First-principles data

## α-quartz SiO2(10-10) with 7.6 vicinal silanols per nm², band of the O-H stretch of hydrogen-bonded OH bonded to Si (3 modes per cell) at the reacting site before the step O-H* + HfCl4 → O-HfCl3* + HCl, 1.3 nm² cell
GGA-PBEsol results
remark: not checked against measurements; rough, from few k-points
per-cell infrared absorption intensity summed over x and y in the surface plane: 6600 km/mol